Calculated properties

| Compound | Symmetry | Theory | Result | measured |
|---|---|---|---|---|
| tetragonal ThMn$_{2}$Ge$_{2}$ | #139 | r²SCAN | mass per unit volume 8.57 g cm⁻³; formation energy ΔE$_{cp}$ relative to the most competing phases -125 meV/atom; cohesive energy 4.63 eV/atom; total DOS at the Fermi energy 0.26 per eV per atom | - |
| tetragonal La$_{3}$Nb$_{2}$N$_{6}$ | #139 | optB86b-vdW | mass per unit volume 6.87 g cm⁻³; formation energy ΔE$_{cp}$ relative to the most competing phases -158 meV/atom; total DOS at the Fermi energy 0.19 per eV per atom | - |
| tetragonal MnPd$_{2}$Ag | #139 | r²SCAN | mass per unit volume 10.05 g cm⁻³; formation energy ΔE$_{cp}$ relative to the most competing phases 45 meV/atom; cohesive energy 3.88 eV/atom; total DOS at the Fermi energy 0.32 per eV per atom | - |
| C15 TaBe$_{2}$ | - | r²SCAN | mass per unit volume 9.59 g cm⁻³; cohesive energy 5.40 eV/atom; total DOS at the Fermi energy 0.412 per eV per atom | density = 9.577 g/cm³ (X-ray density) |
| tetragonal RbLiSe | #129 | r²SCAN | mass per unit volume 3.56 g cm⁻³; formation energy ΔE$_{cp}$ relative to the most competing phases -39 meV/atom; cohesive energy 3.00 eV/atom | - |
| trigonal Nb$_{3}$Mo$_{2}$ | #164 | r2SCAN+rVV10 | mass per unit volume 9.02 g cm⁻³; formation energy ΔE$_{cp}$ relative to the most competing phases 520 meV/atom; cohesive energy 6.06 eV/atom; total DOS at the Fermi energy 1.19 per eV per atom | - |
| BaCdAsH | P4/nmm | r2SCAN+rVV10 | mass per unit volume 5.94 g cm⁻³; formation energy ΔE$_{cp}$ relative to the most competing phases 21 meV/atom; cohesive energy 3.02 eV/atom | - |
| BaMnS2 | Pnma | r²SCAN | mass per unit volume 4.19 g cm⁻³; formation energy ΔE$_{cp}$ relative to the most competing phases -11 meV/atom; cohesive energy 4.61 eV/atom | density = 4.11 g/cm³ (SrZnO2 type, pycnometry) |